At the r2SCAN level, YNi4Ga6 in P-6m2 shows a stiffness coefficient c$_{11}$ of 189 GPa, a stiffness coefficient c$_{12}$ of 110 GPa, a stiffness coefficient c$_{13}$ of 93.4 GPa, a stiffness coefficient c$_{33}$ of 213 GPa and a stiffness coefficient c$_{44}$ of 56.6 GPa. At the r2SCAN level, monoclinic MoPd$_4$Pt in P2/m, no. 10 shows a stiffness coefficient c$_{44}$ of 60.8 GPa, a stiffness coefficient c$_{55}$ of 68.0 GPa, a stiffness coefficient c$_{66}$ of 82.6 GPa, a stiffness coefficient c$_{15}$ of 28.9 GPa, a stiffness coefficient c$_{25}$ of -28.2 GPa and a stiffness coefficient c$_{35}$ of 0.3 GPa. According to r2SCAN+rVV10, orthorhombic Ca$_3$MgTe$_4$ in Cmmm, no. 65 has a stiffness coefficient c$_{11}$ of 80.0 GPa, a stiffness coefficient c$_{12}$ of 18.9 GPa, a stiffness coefficient c$_{13}$ of 33.0 GPa, a stiffness coefficient c$_{22}$ of 92.1 GPa, a stiffness coefficient c$_{23}$ of 20.0 GPa and a stiffness coefficient c$_{33}$ of 78.3 GPa. According to r2SCAN, LaMgGa in P-62m has a stiffness coefficient c$_{11}$ of 90.2 GPa, a stiffness coefficient c$_{12}$ of 27.4 GPa, a stiffness coefficient c$_{13}$ of 36.5 GPa, a stiffness coefficient c$_{33}$ of 96.9 GPa and a stiffness coefficient c$_{44}$ of 51.0 GPa. At the r2SCAN level, tetragonal HfNbMo$_2$ in P4/mmm, no. 123 shows a stiffness coefficient c$_{11}$ of 285 GPa, a stiffness coefficient c$_{12}$ of 157 GPa, a stiffness coefficient c$_{13}$ of 136 GPa, a stiffness coefficient c$_{33}$ of 281 GPa, a stiffness coefficient c$_{44}$ of 26.0 GPa and a stiffness coefficient c$_{66}$ of 28.7 GPa. At the r2SCAN level, Zr3ZnAl3Ge2 in P-62m shows a stiffness coefficient c$_{11}$ of 192 GPa, a stiffness coefficient c$_{12}$ of 99.1 GPa, a stiffness coefficient c$_{13}$ of 82.8 GPa, a stiffness coefficient c$_{33}$ of 197 GPa and a stiffness coefficient c$_{44}$ of 86.5 GPa. According to r2SCAN+rVV10, triclinic C$_{20}$H$_8$F$_{12}$N$_2$O$_8$Ru$_2$ in P-1, no. 2 has a stiffness coefficient c$_{44}$ of 11.3 GPa, a stiffness coefficient c$_{55}$ of 6.6 GPa, a stiffness coefficient c$_{66}$ of 5.7 GPa, a stiffness coefficient c$_{14}$ of -4.3 GPa, a stiffness coefficient c$_{15}$ of 1.4 GPa and a stiffness coefficient c$_{16}$ of -1.4 GPa. At the r2SCAN level, ScPd5 in P-62m shows a stiffness coefficient c$_{11}$ of 234 GPa, a stiffness coefficient c$_{12}$ of 143 GPa, a stiffness coefficient c$_{13}$ of 114 GPa, a stiffness coefficient c$_{33}$ of 281 GPa and a stiffness coefficient c$_{44}$ of 45.7 GPa.